DFT results

α-Si3N4 / r2SCAN / net magnetic moment 0.0 μB per atom